First-principles data

MgAg$_4$Sb$_2$ [R-3m] was studied in r2SCAN, where its magnitude of C$_Q$(Sb) equals 81.6 MHz and its position of the highest-frequency peak in the antimony NQR spectrum equals 24.5 MHz.